Calculated properties

| Crystal | Space group | Case | Theory | Result |
|---|---|---|---|---|
| L12 TiPd3 | Pm-3m | - | PBEsol+DMFT | largest lasting moment of a d shell in the paramagnet 0.215 μB; largest instantaneous moment of a d shell 1.603 μB |
| Li2NiO3 | C2/m | (010) surface, 4.2 Å film | PBEsol+DMFT | largest lasting moment of a d shell in the paramagnet 0.746 μB; largest instantaneous moment of a d shell 1.404 μB; mass enhancement of the quasiparticles 1.900 |